At the PBE level, KCsTeCl₆ in F4̄3m, cubic (remark: doubtful: the cell and its end members may not have kept one structure) shows a mixing energy relative to Cs₂TeCl₆ and K₂TeCl₆ in the Fm3̄m structure of 3.721 meV atom⁻¹.